DFT results

YRhPdSi2 in I-4m2
functional: DFT (r2SCAN)
electronic density of states at the Fermi level N(EF): 0.54 per eV per atom